Simulation summary

* Pb(N$_{3}$)Cl (P2$_{1}$/m): DFT-r2SCAN average volume of lead atoms by Bader partitioning 21.9 Å³, average volume of nitrogen atoms by Bader partitioning 12.5 Å³, average volume of chlorine atoms by Bader partitioning 26.4 Å³
* ordered Cs$_{0.5}$Rb$_{0.5}$BF$_{4}$ (R-3m): DFT-r2SCAN average volume of cesium atoms by Bader partitioning 36.4 Å³, average volume of rubidium atoms by Bader partitioning 25.2 Å³, average volume of boron atoms by Bader partitioning 1.0 Å³, average volume of fluorine atoms by Bader partitioning 16.5 Å³
* ThWB4 (Cmmm): DFT-r2SCAN average volume of thorium atoms by Bader partitioning 18.3 Å³, average volume of tungsten atoms by Bader partitioning 14.0 Å³, average volume of boron atoms by Bader partitioning 9.0 Å³
* FeCoNi$_{2}$ (I4/mmm): DFT-r2SCAN average volume of iron atoms by Bader partitioning 10.2 Å³, average volume of cobalt atoms by Bader partitioning 10.8 Å³, average volume of nickel atoms by Bader partitioning 11.2 Å³
* CaPd$_{4}$Si$_{4}$ (P4$_{2}$/nmc): DFT-r2SCAN average volume of calcium atoms by Bader partitioning 14.2 Å³, average volume of palladium atoms by Bader partitioning 19.1 Å³, average volume of silicon atoms by Bader partitioning 14.4 Å³
* Zr$_{2}$B (Cmcm): DFT-r2SCAN average volume of zirconium atoms by Bader partitioning 19.2 Å³, average volume of boron atoms by Bader partitioning 12.2 Å³
* CsNaSi$_{2}$O$_{5}$ (Pna2$_{1}$): DFT-r2SCAN average volume of cesium atoms by Bader partitioning 35.7 Å³, average volume of sodium atoms by Bader partitioning 9.0 Å³, average volume of silicon atoms by Bader partitioning 2.8 Å³, average volume of oxygen atoms by Bader partitioning 18.2 Å³
* Zr$_{4}$C$_{2}$SbP (P-6m2): DFT-r2SCAN average volume of zirconium atoms by Bader partitioning 13.2 Å³, average volume of carbon atoms by Bader partitioning 15.5 Å³, average volume of antimony atoms by Bader partitioning 29.0 Å³, average volume of phosphorus atoms by Bader partitioning 22.2 Å³